When an Au dopant on an Ir site (4-fold site) in La3Ir4P4 (space group Immm, orthorhombic) (substituted fraction x = 1/12) is calculated with PET-OMat-S (machine-learned potential), the substitutional energy is 1.4 eV.
We ran PET-OMat-S (machine-learned potential) on a Mg dopant on a Ti site (next to 6 Pt, 4 Ti and 2 Zn) in Ti3Pt2Zn (space group Pmma, orthorhombic) (substituted fraction x = 1/12) and found that its substitutional energy is 0.5 eV.
When a Sn dopant on an Al site (9-fold site) in La3NiAl5 (space group P31m, trigonal) (substituted fraction x = 1/15) is calculated with r2SCAN+rVV10+SOC (remark: doubtful: it includes the strain energy of another functional's geometry), the substitutional energy is -0.8 eV.
We ran GGA-PBEsol on an In dopant on a Hg site (4-fold site) in Cs5Hg19 (space group I4/m, tetragonal) (substituted fraction x = 1/19) and found that its substitutional energy is 0.4 eV.
We ran LDA on a Ti dopant on a Cu site in 3R β-CuCNS (substituted fraction x = 1/16) (remark: doubtful: it includes the strain energy of another functional's geometry) and found that its substitutional energy is 1.1 eV.
We ran r2SCAN+D3(BJ) on Si substituting for P (site 4 of 6) in GaAl2P3 (space group Pm) (1 in 12) and found that its substitutional energy is 2.3 eV.
When an Al dopant on a Fe site in Nb2Fe3Co (space group P6_3/mmc, hexagonal) (substituted fraction x = 1/18) is calculated with SevenNet-0 (machine-learned potential), the substitutional energy is -0.7 eV.
When an I dopant on a Se site in Hf6PtSe2 (space group P31m, trigonal) (substituted fraction x = 1/12) is calculated with GAM (remark: doubtful: it includes the strain energy of another functional's geometry), the substitutional energy is 2.3 eV.